Task: estimate the HSE06 on r2SCAN geometries result for an O atom (bonded to 2 In and 1 Zn at 1.96 to 2.08 Å) in am-InGaZnO4 (defect-free, quenched sample 3) (remark: such values missed their lab check; a learned potential made the glass).
Answer: ¹⁷O quadrupole coupling constant (C_Q) 5.90 MHz